Simulation summary

formula	system	theory	remark	¹⁷O quadrupolar coupling constant C_Q [MHz]	quadrupolar asymmetry parameter ηQ
melt-quenched amorphous InGaZnO4 (quench rate 3 K/ps)	O atom (bonded to 1 In and 2 Ga; 3.61 Å from the defect) at an O vacancy holding one H (charge -1; as H on metal; the missing O was bonded to 3 Ga; nearest metals Ga at 1.9 Å, Ga at 2.4 Å, Ga at 2.5 Å, Ga at 2.7 Å and Zn at 3.4 Å)	r2SCAN meta-GGA	such values missed their lab check; a learned potential made the glass; it may ionize in a larger cell; metals trap two of the electrons, and in HSE06 such forms are almost never as stable as charge +1	6.15	0.28